{"formula": "K4CdAsP", "sg": "R3m, #160", "case": "(0001) surface plane", "xc": "DFT (r2SCAN)", "surface energy [J/m2]": 0.18}